DFT results

CaCdO2 (P4/mmm); vdW-DF; ΔE_mix vs. Fm-3m CaO and Fm-3m CdO -20.81 meV/atom
Ca3CdO4 (Pm-3m); hybrid DFT (HSE06) (remark: doubtful: it includes the strain energy of another functional's geometry); ΔE_mix vs. Fm-3m CaO and Fm-3m CdO -13.04 meV/atom